HSE gives Mo-site Ga in 3R-MoS2 a distance from the Ga atom to its nearest neighbour, S (charge 0) of 2.43 Å, a displacement of the Ga atom from the lattice site (charge 0) of 0.01 Å, a distance from the Ga atom to its nearest neighbour, S (charge -1) of 2.42 Å, a displacement of the Ga atom from the lattice site (charge -1) of 0.01 Å, a distance from the Ga atom to its nearest neighbour, S (charge -2) of 2.39 Å and a displacement of the Ga atom from the lattice site (charge -2) of 0.02 Å.